{"formula": "CrPd₂Au₆", "sg": "C2/m, no. 12", "xc": "TM", "remark": "not the ground state", "density of states within about 0.2 eV of the Fermi level [states/eV per atom]": 0.468, "spin polarisation near the Fermi level [%]": 27.80, "largest spin moment on one atom [μB]": 3.547}
{"formula": "(001)-oriented lead polonide surface", "sg": "Fm3̄m, no. 225", "case": "13.1 Å film", "xc": "TASK", "electron affinity [eV]": 2.9}
{"formula": "Sn2SSe3", "sg": "Cm", "case": "sheet, 1 layer", "xc": "rVV10", "remark": "doubtful", "ionization potential [eV]": 6.1}
{"formula": "Rh₄Pt₅", "sg": "I4/mmm, no. 139", "xc": "PET-OMAD-S (machine-learned potential)", "shear modulus (Hill average) [GPa]": 117.0, "Young's modulus (Hill average) [GPa]": 306.8, "elastic constant C11 [GPa]": 442.2, "elastic constant C12 [GPa]": 162.5, "elastic constant C13 [GPa]": 208.9, "elastic constant C33 [GPa]": 391.8}
{"formula": "Sn", "sg": "P63/mmc", "case": "(0001) surface, 7.6 Å film, hydrogen-capped", "xc": "PBEsol+D3", "electron affinity [eV]": 4.2}
{"formula": "Mg2PtSn", "sg": "P63/mmc", "case": "(0001) surface, 4.2 Å film", "xc": "DFT (r2SCAN)", "mean distance to the nearest neighbour [Å]": 2.722, "distance between the film's outermost nuclei [Å]": 2.781, "shortest distance between two atoms [Å]": 2.663}
{"formula": "K4Y2Sb2Se7I", "sg": "Cm", "case": "far pair", "xc": "hybrid DFT (HSE06)", "remark": "doubtful: it includes the strain energy of another functional's geometry", "interaction energy of the pair (negative for attraction) [eV]": -0.815}
{"formula": "LaTlSeTe", "sg": "R3m, no. 160", "case": "substitutional sulfur impurity at the tellurium site, 14.3% S", "xc": "hybrid DFT (HSE06)", "lattice constant a [Å]": 4.509, "lattice constant c [Å]": 23.68, "mean distance from the doped site to its 6 nearest neighbours [Å]": 3.243, "change in volume per atom [%]": -1.634}
{"formula": "(100)-oriented ScZn₂Ga₂ surface", "sg": "I4/mmm, no. 139", "case": "7.8 Å film", "xc": "DFT (PBEsol)", "remark": "doubtful", "density of states within about 0.2 eV of the Fermi level [states/eV per atom]": 0.666}
{"formula": "(001)-oriented Ti₅Ru₆As surface", "sg": "Immm, no. 71", "case": "6.4 Å film", "xc": "BEEF-vdW", "remark": "doubtful: it includes the strain energy of another functional's geometry", "surface energy [J/m2]": 2.7}
{"formula": "(100)-oriented SrZnGa₂Sn surface", "sg": "Imm2, no. 44", "case": "6.7 Å film", "xc": "DFT (r2SCAN)", "mean distance to the nearest neighbour [Å]": 2.813, "distance between the film's outermost nuclei [Å]": 5.018, "shortest distance between two atoms [Å]": 2.602}
{"formula": "Zn2BiVO6", "sg": "P-1", "case": "Ge substituting for Bi, 1 in 4", "xc": "vdW-DF-cx", "net spin moment of the cell [μB]": 1, "largest spin moment on one atom [μB]": 0.492}